Computed values

intermetallic FeCo₂Ni₃Pd₂ (Pm) | PBEsol | mean distance from Ni to its 12 nearest neighbours 2.549 Å | mean distance from Pd to its 12 nearest neighbours 2.548 Å